Computed values

We ran r²SCAN+rVV10 shifted to the HSE06 gap on monoclinic ordered CuGaTe1.5S0.5 (space group C2) and found that its refractive index at 589 nm at 50° to the c axis is 3.60, its refractive index along the b axis at 589 nm is 3.66 and its index of refraction at 24° to the a-axis for a wavelength of 589 nm is 3.77.
We ran r²SCAN shifted to the HSE06 gap on monoclinic Na3FeSe3 (space group P2_1/c) and found that its refractive index along the b axis at 589 nm is 2.49, its refractive index at 589 nm at 25° to the c axis is 2.59 and its index of refraction at 55° to the a-axis for a wavelength of 589 nm is 2.61.
When monoclinic K3Dy2HoSe6 (space group C2/m) is calculated with r²SCAN+rVV10 shifted to the HSE06 gap, the refractive index at 589 nm normal to the ab plane is 2.30, the refractive index at 589 nm for light polarized along a is 2.47 and the refractive index along the b axis at 589 nm is 2.47.
When Ti3Pd4As4 (space group I-42m) is calculated with r²SCAN shifted to the HSE06 gap, the refractive index for 589 nm light polarised normal to the c axis is 6.08 and the refractive index along the c axis at 589 nm is 6.24.